Crystal	Symmetry	Method	Volume [A^3/atom]
monoclinic C₁₈H₁₃BrO₂S	P2₁, no. 4	r²SCAN+rVV10	10.2